Computed values

[r2SCAN] a-InGaZnO4 at a low density of 4.75 g/cm³, In atom (bonded to 6 O; 2.82 Å from the defect) at interstitial H (charge -1; as a hydroxyl; nearest metals In at 2.7 Å, In at 2.8 Å, In at 2.8 Å, Ga at 2.8 Å and Ga at 2.9 Å) (remark: not checked against measurements; a learned potential made the glass; it may ionize in a larger cell; metals trap two of the electrons, and in HSE06 such forms are almost never as stable as charge +1; includes a lasting rearrangement of the glass; without the cell's charged background, about 0.2 eV higher per unit of positive charge; with the core hole its sign may differ): In 1s XPS binding energy shift (initial-state approximation) referenced to the mean of all In sites in the defect-free film = -0.28 eV, change in the atom's initial-state In 1s binding energy on introducing the defect = 0.31 eV
[r²SCAN+rVV10] bare Ru(0001) slab, O atom (bonded to H and C, and to Ru of the surface) of intact adsorbed BuOH, coverage 0.99 per nm²: internuclear distance of the oxygen-hydrogen bond = 0.97 angstrom, internuclear distance of the oxygen-carbon bond = 1.45 angstrom, adsorbate–substrate bond distance d(O–Ru) = 2.24 angstrom, vertical position with respect to the top non-H surface atom prior to adsorption = 2.3 angstrom
[harmonic transition-state theory on rev-vdW-DF2] dissociation of adsorbed N2O into adsorbed NO and N on Mo(110) (remark: this method missed its lab check on barriers; it probably has a faster way to split; only an estimate, as no saddle converged; a reactant or product has no intact minimum): log10 of the reverse rate constant in s⁻¹ at 300 °C, per site at unit coverages = -9.2
[DD-PBE0] N-doped amorphous In-Ga-O (one N_O, In:Ga = 1:1), at an O site originally bonded to Ga at 1.88 Å, Ga at 1.93 Å, In at 2.17 Å (remark: a learned potential made the glass; not checked against measurements, and a related check on crystals missed; one site in one model): transition level ε(+1/-1) measured down from the CBM = 1.01 eV, transition level ε(+1/-1) measured from the VBM = 2.77 eV
[HSE06 on r²SCAN+rVV10 geometries] free-standing (110) film of 3 cation layers cut from zinc blende (F-43m) ZnO, indexed on a 4.5 × 4.5 × 4.5 Å cell, bare (remark: not checked against measurements; the k-mesh can miss a band edge): E_ea relative to the bulk conduction-band edge (mean of both sides) = 4.31 eV
[r2SCAN] single Na impurity in OSG (SiCOH) with a CH3/Si ratio of 1, charge +1, mean over cells (remark: the glass is a bond-switching model): Bader charge of Na at the migration saddle point = 0.91 e, total spin moment at the transition state (TS) of the hop = 0 μB, Na nearest-neighbor distance at the top of the migration barrier = 2.25 angstrom, saddle-point strain energy of the amorphous network during migration = 0.41 eV
[transition-state theory on rev-vdW-DF2//r²SCAN+rVV10] methyl-terminated amorphous SiO2 with residual OH (2.8 Si-CH3 and 1.4 OH per nm²), a model of SiOCH, bis(ethylcyclopentadienyl)ruthenium adsorbed on a full inhibitor layer of (tert-butyl)(dimethylamino)dimethylsilane (bound by SiMe2(tBu)(NMe2) + H* → SiC6H15* + C2H7N; 0.7 per nm²), 1.45 nm² cell (remark: not checked against measurements; one patch of a glass that a learned potential made; the slab may have a lower form; with estimated vibrations): Arrhenius activation energy for molecular desorption (250 °C) = 0.64 eV, log10 of the first-order rate constant for molecular desorption in s⁻¹ at 150 °C = 10.6, log10 of the first-order rate constant for molecular desorption in s⁻¹ at 250 °C = 12.1, log10 of the first-order rate constant for molecular desorption in s⁻¹ at 350 °C = 13.1
[DD-RSH-CAM] ceria (ceric oxide), interstitial tungsten (remark: a lower state may be missing; spin-orbit coupling matters here, and is left out; less sure for a partly filled d or f shell; r2SCAN misplaces the host's 4f levels; a charge may not be stable; this method missed its lab check): transition level ε(+5/+4) measured from the VBM = 2.15 eV, transition level ε(+5/+4) measured down from the CBM = 2.98 eV, transition level ε(+4/+3) measured from the VBM = 2.64 eV, transition level ε(+4/+3) measured down from the CBM = 2.49 eV, transition level ε(+3/+2) measured from the VBM = 2.67 eV, transition level ε(+3/+2) measured down from the CBM = 2.47 eV
[r²SCAN+rVV10] otherwise clean Si(001)-2×1, band of the twist of SiH2 bonded to Ge and Si (one mode per cell) at the reacting site before the step SiH2* → SiH* + H* (bridging neighbouring atoms of two dimers in one row (Si and Ge)), 2.4 nm² cell: harm. freq. = 586 cm^-1, harmonic freq. (deuterated, H → D) = 428 cm^-1
[rev-vdW-DF2] CCHCHCHCCHC adsorbate on Rh(111) (remark: this method missed its lab check): formation energy referenced to gas-phase CH4 and H2 = 6.67 eV
[PBEsol ΔSCF on HSE06 geometries] 4H-SiC(11-20)/SiO2 interface structure, O atom (bonded to 2 Si at 1.62 to 1.63 Å with an angle of 139°; 3.2 Å from the defect's centre; 3.5 Å into the amorphous SiO2 from the interface) at interstitial C (charge -1; spin moment 1 μB; 4.5 Å into the amorphous SiO2 from the interface) in a stack (remark: atoms' shifts narrowly missed their lab check; one small model of the interface): initial-state component of the O 1s binding-energy shift, referenced to the average peak position inside the pristine a-SiO2 = -0.08 eV, final-state contribution to the O 1s core-level shift relative to the mean line inside defect-free amorphous SiO2 = -0.15 eV
[scalar-relativistic CCSD(T)] isolated neutral He–Hg atom pair, lowest electronic state found, classical scattering by the repulsive part of the potential, by centre-of-mass energy (remark: not checked against measurements): transport cross section at 100 eV = 1.86 Å², transport cross section at 300 eV = 0.958 Å², transport cross section at 1000 eV = 0.415 Å², transport cross section at 3000 eV = 0.165 Å²
[PBEsol on rescaled r²SCAN geometries] TiN (Fm-3m), Cl trapped at a vacancy of Ti, Cl next to 6 N and 4 Ti, including the vacancy's formation, Cl taken from Cl2 gas, removed Ti referred to the pure element (remark: not checked against measurements): dissolution energy neglecting zero-point vibrations = 9.18 eV, dissolution energy with r2SCAN zero-point correction = 9.22 eV
[HSE06 on r²SCAN geometries] a-InGaZnO (In:Ga:Zn = 3:1:2), O atom (bonded to 3 In and 1 Zn; 3.13 Å from the defect) at an O vacancy holding two H (charge +2; as one H on metal and a hydroxyl; the missing O was bonded to 2 In and 1 Ga; nearest metals In at 2.1 Å, In at 2.4 Å, Ga at 2.4 Å, Ga at 3.2 Å and Zn at 3.5 Å) (remark: such values missed their lab check; a learned potential made the glass): C_Q(¹⁷O) = 3.81 MHz
[RPBE//rev-vdW-DF2] the reaction Co(Me-amd)2* + O* → Co(CH3NC(CH3)NCH2)(Me-amd)* + OH* on Co(0001), Me-amd: N,N'-dimethylacetamidinate (remark: this method puts whole depositions too far uphill): reaction energy at infinite separation of the adsorbed species = 0.57 eV
[PBE0-D3(BJ)//ωB97X-D3(BJ)] gas-phase dissociation Mo(EtCp)(CO)(NO) → Mo(EtCp)(NO) + CO (remark: not checked against measurements; the double hybrid and the other functionals disagree; a ground state's spin is unsure): bond dissociation energy D_0 = 2.18 eV